Formula  Space group  Case  Functional  Result
AsSbSeTe2  -  two-dimensional (2D) nanosheet  DFT-PBEsol  VBM depth below vacuum 5.0 eV
TiOCl  -  two-dimensional (2D) nanosheet  PBE+U  average DOS within approximately ±0.2 eV of the Fermi level 0.497 states/eV per atom
TiSiO4  No. 186  -  DFT-PBE  formation energy from the elements -2.9 eV/atom
Sc3SbSe3Te3  No. 6  -  PBE+rVV10L  electron effective mass m* 0.83 m₀
In6P3As2Sb  No. 115  -  PET-OMAD-S (machine-learned potential)  mean atomic volume 28 Å³ per atom
lanthanum lutetium oxide LaLuO3  No. 140  -  SevenNet-0 (machine-learned potential)  formation energy from the elements -3.5 eV/atom
fcc Pd  -  -  DFT (LDA)  average DOS within approximately ±0.2 eV of the Fermi level 2.247 states/eV per atom; mean carrier speed at the Fermi energy 2.787 10⁵ m/s
Cd6PAs3  No. 166  -  DFT-PBEsol  formation energy from the elements 0.1 eV/atom
ScBN2  P3m1  -  GW (G0W0@PBEsol)  calculated bandgap 3.2 eV
TaSiC2  No. 186  in the TiSiC2 lattice  DFT-PBE  average DOS within approximately ±0.2 eV of the Fermi level 0.312 states/eV per atom
sodium iron oxide Na2FeO4  No. 63  -2.4% biaxial (001) strain at constant perpendicular cell length  hybrid DFT (HSE06)  magnetization M 0.3 Bohr magnetons per atom
SiSI2  No. 12  -3% uniaxial deformation along [010]  rVV10  longest center-to-vertex distance in the S coordination polyhedron 2.070 Å; average transverse strain 1.665 %